Q: What does HISS give for a Tc substitutional on Ga in β-gallium(III) oxide (at the Ga site with 6 O neighbors (average distance 2.00 Å), spin moment 2 μB in the +2 charge state and 3 μB in the +1 charge state) (remark: the host also self-traps holes; such values missed their lab check)?
A: The vertical emission energy for radiative capture of a hole by the defect in charge state +1 is 0.06 eV and the vertical photoionization energy for hole emission from charge state +2 is 2.22 eV.

Q: What does rev-vdW-DF2//r2SCAN+rVV10 give for the reaction CH3* → CH3(g) (desorption of a radical) at a surface C atom at a step's edge on 4H-SiC(0001) with single-bilayer steps and hydrogen passivation everywhere but the reaction site (a neighbouring C bears H, 2.62 nm² cell) (remark: not checked against measurements)?
A: The desorption reaction energy is 3.46 eV.

Q: What does rev-vdW-DF2 give for the band of the Si-O stretch of OH bonded to Si (the lower in wavenumber of 2 such; one mode per cell) at the reacting site after the step O-SiH3* + H2O → O-SiH2(OH)* + H2 (earlier: SiH3(NiPr2) binds at O-H and loses NiPr2 as HNiPr2) on α-cristobalite SiO2(101) with 4.9 single silanols per nm² (1.6 nm² cell) (remark: not checked against measurements; the product may have lower forms)?
A: The out-of-plane IR intensity per cell is 3.5 km/mol.

Task: estimate the r2SCAN+rVV10 result for GeH4 adsorbed on bare Si(100), with buckled dimers (p(2×2)) (coverage 0.85 per nm², reacted: split into GeH3 (on Si) and H (on Si), 1 Ge-H bond opened) (remark: this method missed its lab check; other products may be lower).
Answer: energy of reactive adsorption from the gas phase, negative for exothermic adsorption -2.11 eV

Task: estimate the binary-encounter-Bethe (BEB) theory on Hartree-Fock orbitals with an ωB97M-V threshold result for gaseous ZnH(NiPr2) (name: (diisopropylamido)hydridozinc) (remark: not checked against measurements).
Answer: Maxwellian electron-impact ionization rate coefficient at Te = 2 eV 7.1e-16 m³/s, Maxwellian electron-impact ionization rate coefficient at Te = 3 eV 4.6e-15 m³/s, Maxwellian electron-impact ionization rate coefficient at Te = 5 eV 2.7e-14 m³/s and Maxwellian electron-impact ionization rate coefficient at Te = 10 eV 1.4e-13 m³/s

Task: estimate the r2SCAN+rVV10 result for a CuInP2S6-type monolayer of CuInP2Se6 in its polar form (the polar form is taken with its dipole pointing up, doped by two symmetric gates, carriers at 300 K, atoms held fixed) (remark: not checked against measurements; rough if the carriers fill a light pocket).
Answer: electron chemical potential referenced to the valence band maximum (VBM) at a hole density p2D = 10×10¹³ cm⁻² -100 meV, electron chemical potential referenced to the valence band maximum (VBM) at a hole density p2D = 3×10¹³ cm⁻² -39 meV, electron chemical potential referenced to the valence band maximum (VBM) at a hole density p2D = 1×10¹³ cm⁻² 0 meV, height of the Fermi level above the bottom of the conduction band at 1×10¹³ electrons per square centimeter 120 meV and height of the Fermi level above the bottom of the conduction band at 3×10¹³ electrons per square centimeter 318 meV

Task: estimate the HSE result for interstitial O in non-crystalline In-Zn oxide of metal ratio In:Zn = 1:1 (at a site where it rests at charge 0 as a peroxide ion, with O bonded to In at 2.16 Å, In at 2.16 Å, and O bonded to Zn at 2.01 Å, In at 2.23 Å) (remark: a learned potential made the glass; not checked against measurements, and a related check on crystals missed; the RPA puts such levels lower in energy; one site in one model).
Answer: charge-state transition level (2-/0) under the CBM 0.49 eV

Task: estimate the HSE06 on r2SCAN+rVV10 geometries result for a t-ZrO2 (110) slab in vacuum (P42/nmc, 4 cation layers) (indexed on a 3.6 × 3.6 × 5.2 Å cell, with 2 × (O replaced by 2 F) on each face per 26 Å² cell) (remark: not checked against measurements).
Answer: bulk energy of the parent phase with respect to monoclinic P21/c bulk 95.3 meV per cation